gas-phase protolysis Hf(N(CH3)2)3Cp + HI → Hf(N(CH3)2)2CpI + HN(CH3)2 by ωB97M-V//ωB97X-D3(BJ) (remark: this method missed its lab check on transition metals' reaction enthalpies) => ΔHr(T = 298 K) -107.7 kJ/mol, Gibbs free energy of reaction at 100 °C and 1 bar -113.9 kJ/mol, Gibbs free energy of reaction at 200 °C and 1 bar -115.7 kJ/mol, Gibbs free energy of reaction at 300 °C and 1 bar -117.3 kJ/mol, Gibbs free energy of reaction at 400 °C and 1 bar -118.8 kJ/mol
gas-phase ligand-exchange reaction HfH2I2 + BH3 → HfH3I + BH2I by ωB97M-V//ωB97X-D3(BJ) (remark: not checked against measurements) => ΔHr(T = 298 K) 125.8 kJ/mol, Gibbs free energy of reaction at 100 °C and 1 bar 120.4 kJ/mol, Gibbs free energy of reaction at 200 °C and 1 bar 118.6 kJ/mol, Gibbs free energy of reaction at 300 °C and 1 bar 116.6 kJ/mol, Gibbs free energy of reaction at 400 °C and 1 bar 114.6 kJ/mol
the gas-phase protolysis Ti(CH3O)Cl3 + CH3OH → Ti(CH3O)2Cl2 + HCl by r²SCAN-D4//ωB97X-D3(BJ) (remark: the same calculation in ωB97M-V missed its lab check on transition metals' reaction enthalpies) => ΔHr(T = 298 K) 0.0 kJ/mol
Nb(CH3)3Cl2 + CH3OH → Nb(CH3O)(CH3)3Cl + HCl (gas-phase protonolysis) by r²SCAN-D4//ωB97X-D3(BJ) (remark: the same calculation in ωB97M-V missed its lab check on transition metals' reaction enthalpies) => ΔHr(T = 298 K) -14.7 kJ/mol
gas-phase ligand-exchange reaction WOF4 + SiCl(CH3)3 → WOClF3 + SiF(CH3)3 by ωB97M-V//ωB97X-D3(BJ) (remark: not checked against measurements) => ΔHr(T = 298 K) -11.9 kJ/mol, Gibbs free energy of reaction at 100 °C and 1 bar -16.5 kJ/mol, Gibbs free energy of reaction at 200 °C and 1 bar -17.6 kJ/mol, Gibbs free energy of reaction at 300 °C and 1 bar -18.7 kJ/mol, Gibbs free energy of reaction at 400 °C and 1 bar -19.8 kJ/mol
Hf(OH)F3 + H2O → Hf(OH)2F2 + HF (gas-phase protonolysis) by CCSD(T)//ωB97X-D3(BJ) (remark: the same calculation in ωB97M-V missed its lab check on transition metals' reaction enthalpies) => ΔHr(T = 298 K) 42.1 kJ/mol
the gas-phase protolysis SiI2(CH3)2 + HI → SiI3CH3 + CH4 by PBE0-D3(BJ)//ωB97X-D3(BJ) => ΔHr(T = 298 K) -71.0 kJ/mol
SnH(CH3)3 + H2 → SnH2(CH3)2 + CH4 (gas-phase protonolysis) by CCSD(T)//ωB97X-D3(BJ) => ΔHr(T = 298 K) -28.2 kJ/mol
vapor-phase oxidative addition (OA) step Ir(CH2CHCH2)(CO)3 + H2 → IrH2(CH2CHCH2)(CO)3 by r²SCAN-D4//ωB97X-D3(BJ) (remark: the same calculation in ωB97M-V missed its lab check on transition metals' reaction enthalpies) => ΔHr(T = 298 K) -5.8 kJ/mol
the gas-phase protolysis W(NH2)2Cl4 + NH3 → W(NH2)3Cl3 + HCl by PBE0-D3(BJ)//ωB97X-D3(BJ) (remark: the same calculation in ωB97M-V missed its lab check on transition metals' reaction enthalpies) => ΔHr(T = 298 K) 14.4 kJ/mol
Si(OCH3)4 + PH3 → CH3OSi(OCH3)(PH2)OCH3 + CH3OH (gas-phase protonolysis) by PBE0-D3(BJ)//ωB97X-D3(BJ) => ΔHr(T = 298 K) 91.9 kJ/mol
the gas-phase abstraction Sc(Me-amd)3 + OH → Sc(CH3NC(CH3)NCH2)(Me-amd)2 + H2O, Me-amd: N,N'-dimethylacetamidinate by PW6B95-D3(BJ)//ωB97X-D3(BJ) (remark: the same calculation in ωB97M-V missed its lab check on transition metals' reaction enthalpies) => ΔHr(T = 298 K) -140.1 kJ/mol
gas-phase silyl group transfer between CoCl2 and SiHCl3 producing Co(SiCl3)Cl and HCl by PW6B95-D3(BJ)//ωB97X-D3(BJ) (remark: not checked against measurements; a ground state's spin is unsure) => ΔHr(T = 298 K) 132.1 kJ/mol
gas-phase abstraction Pt(MeCp)(CH3)3 + O → Pt(MeCp)(CH2)(CH3)2 + OH by PW6B95-D3(BJ)//ωB97X-D3(BJ) (remark: the same calculation in ωB97M-V missed its lab check on transition metals' reaction enthalpies) => ΔHr(T = 298 K) -12.7 kJ/mol
ZrClI3 + HI → ZrI4 + HCl (gas-phase protonolysis) by PW6B95-D3(BJ)//ωB97X-D3(BJ) (remark: the same calculation in ωB97M-V missed its lab check on transition metals' reaction enthalpies) => ΔHr(T = 298 K) 8.9 kJ/mol
the gas-phase protolysis ZrF4 + H2O2 → Zr(OOH)F3 + HF by ωB97M-V//ωB97X-D3(BJ) (remark: this method missed its lab check on transition metals' reaction enthalpies) => ΔHr(T = 298 K) 28.5 kJ/mol, Gibbs free energy of reaction at 100 °C and 1 bar 29.7 kJ/mol, Gibbs free energy of reaction at 200 °C and 1 bar 30.2 kJ/mol, Gibbs free energy of reaction at 300 °C and 1 bar 30.4 kJ/mol, Gibbs free energy of reaction at 400 °C and 1 bar 30.6 kJ/mol
gas-phase ligand-exchange reaction GaHF2 + SiH4 → GaH2F + SiH3F by ωB97M-V//ωB97X-D3(BJ) (remark: not checked against measurements) => ΔHr(T = 298 K) -37.3 kJ/mol, Gibbs free energy of reaction at 100 °C and 1 bar -40.8 kJ/mol, Gibbs free energy of reaction at 200 °C and 1 bar -41.6 kJ/mol, Gibbs free energy of reaction at 300 °C and 1 bar -42.5 kJ/mol, Gibbs free energy of reaction at 400 °C and 1 bar -43.3 kJ/mol
the gas-phase protolysis GaF3 + CH3SH → Ga(CH3S)F2 + HF by r²SCAN-D4//ωB97X-D3(BJ) => ΔHr(T = 298 K) -17.4 kJ/mol
the gas-phase protolysis In(CH3)3 + CH3C(O)OH → In(CH3C(O)O)(CH3)2 + CH4 by PBE0-D3(BJ)//ωB97X-D3(BJ) => ΔHr(T = 298 K) -155.5 kJ/mol
gas-phase ligand-exchange reaction Hf(CH3O)(CH3)3 + Al(CH3)3 → Hf(CH3)4 + Al(CH3O)(CH3)2 by r²SCAN-D4//ωB97X-D3(BJ) (remark: not checked against measurements) => ΔHr(T = 298 K) 49.6 kJ/mol
gas-phase MoO2I2 + (CH3)3CNH2 ⟶ MoO2((CH3)3CNH)I + HI by PBE0-D3(BJ)//ωB97X-D3(BJ) (remark: the same calculation in ωB97M-V missed its lab check on transition metals' reaction enthalpies) => ΔHr(T = 298 K) 18.0 kJ/mol
the gas-phase protolysis VCl4 + HI → VCl3I + HCl by r²SCAN-D4//ωB97X-D3(BJ) (remark: the same calculation in ωB97M-V missed its lab check on transition metals' reaction enthalpies) => ΔHr(T = 298 K) 1.8 kJ/mol
Ir(OH)2F4 + H2O → Ir(OH)3F3 + HF (gas-phase protonolysis) by ωB97M-V//ωB97X-D3(BJ) (remark: this method missed its lab check on transition metals' reaction enthalpies; strong spin-orbit coupling is left out) => ΔHr(T = 298 K) -22.9 kJ/mol, Gibbs free energy of reaction at 100 °C and 1 bar -14.3 kJ/mol, Gibbs free energy of reaction at 200 °C and 1 bar -12.0 kJ/mol, Gibbs free energy of reaction at 300 °C and 1 bar -9.9 kJ/mol, Gibbs free energy of reaction at 400 °C and 1 bar -7.8 kJ/mol
the gas-phase ligand exchange GeH3Cl + AlH3 → GeH4 + AlH2Cl by ωB97M-V//ωB97X-D3(BJ) (remark: not checked against measurements) => ΔHr(T = 298 K) -97.6 kJ/mol, Gibbs free energy of reaction at 100 °C and 1 bar -97.3 kJ/mol, Gibbs free energy of reaction at 200 °C and 1 bar -97.1 kJ/mol, Gibbs free energy of reaction at 300 °C and 1 bar -97.0 kJ/mol, Gibbs free energy of reaction at 400 °C and 1 bar -96.8 kJ/mol